Simulation summary

Ir₇CdV₈ [Fmmm], near configuration | r2SCAN+SOC (remark: doubtful: it includes the strain energy of another functional's geometry) | interaction energy of the pair (negative for attraction): 0.057 eV
Al₄CuMn₃ [P4/mmm], neutral manganese-on-copper antisite, 32-site supercell | r2SCAN+rVV10 | density of states within about 0.4 eV of the Fermi level: 0.502 states/eV per atom | spin polarisation near the Fermi level: -29.98 % | net spin moment of the cell: 35.54 μB | largest spin moment on one atom: 2.991 μB
Zr2SnSiTe2 [P-4m2], neutral Sn vacancy, 24-atom cell, from the pure elements | PET-OMat-S (machine-learned potential) | defect formation energy: 1.79 eV
InSn₃Ge₁₁C₃ [P1], intermediate pair | HSE03 | density of states within about 0.4 eV of the Fermi level: 0.109 states/eV per atom
GeSb4Se7 [P-3m1], Cl substituting for Se (site 3 of 4), 1 in 28 | rVV10 | substitution energy: -0.29 eV
SnZn₂La₅ [I4/mcm] | HSE06 hybrid DFT | density of states within about 0.4 eV of the Fermi level: 0.913 states/eV per atom
Sr4Ni2AgAuAl8 [Cm] | vdW-DF2 | density of states within about 0.4 eV of the Fermi level: 0.466 states/eV per atom
(100) Al₂ZnPtCa surface [I4mm], 8.2 Å thick | r2SCAN meta-GGA | surface energy: 1.22 J/m²
Ga5P4Sb [I-4], (100) surface, 17.6 Å film | GGA-PBEsol | surface energy: 1.04 J/m²
Fe4Al3Si [P4/mmm], (110) surface, 9.9 Å film | GGA-PBEsol | surface energy: 2.36 J/m²
(11-20) CaSb surface [R3m], 4.8 Å thick | HISS | computed band gap: 1.11 eV
GaIn₂Cu₃Se₆ [C2], substitutional cadmium on the copper site (site 2 of 4), on 1 of 6 sublattice sites | GGA-PBEsol | substitution energy: 0.32 eV